Calculated properties

* dried amorphous SiO2, with strained, exposed Si and 1.4 free OH per nm², HfCl4 adsorbed on a full inhibitor layer of butanethiol (bound by BuSH → C4H9S* + H*; 0.7 per nm²), 1.45 nm² cell: HSE06-D3(BJ)//r2SCAN+rVV10 (remark: not checked against measurements; one patch of a glass that a learned potential made; the slab has a lower form) molecular ΔE_ads (negative for binding) -1.12 eV
* pristine W(110), (cyclopentadienyl)tris(dimethylamido)hafnium adsorbed on a full inhibitor layer of 3-hexyne (bound by hexyne → C6H9* + ½ H2; 3.4 per nm²), less one molecule per cell,, 1.48 nm² cell: r2SCAN+rVV10 (remark: not checked against measurements) molecular ΔE_ads (negative for binding) -1.42 eV
* amorphous Si3N4 with 4.3 NH2 and 4.3 NH per nm², BCl3 adsorbed, 1.16 nm² cell: optB88-vdW//r2SCAN+rVV10 (remark: not checked against measurements; includes a surface proton's move; one patch of a glass that a learned potential made; the slab has a lower form) molecular ΔE_ads (negative for binding) -1.83 eV
* a-Al2O3 with an OH site density of 7.2 sites/nm², PH3 adsorbed, 1.11 nm² cell: r2SCAN+rVV10 (remark: not checked against measurements; includes a surface proton's move; one patch of a glass that a learned potential made; the slab has a lower form) molecular ΔE_ads (negative for binding) -0.50 eV
* pristine Ru(0001), (1,3-cyclohexadiene)(p-cymene)ruthenium adsorbed on a full inhibitor layer of acetic acid (bound by AcOH → C2H3O2* + ½ H2; 7.6 per nm²), 1.57 nm² cell: r2SCAN+rVV10 (remark: not checked against measurements) molecular ΔE_ads (negative for binding) -0.58 eV
* pristine (100) surface of TiN, tetrakis(dimethylamido)molybdenum adsorbed on a full inhibitor layer of acetylacetone (enol) (bound by Hacac → C5H7O2* + ½ H2; 3.4 per nm²), less one molecule per cell,, 1.78 nm² cell: rev-vdW-DF2//r2SCAN+rVV10 (remark: not checked against measurements) molecular ΔE_ads (negative for binding) -0.45 eV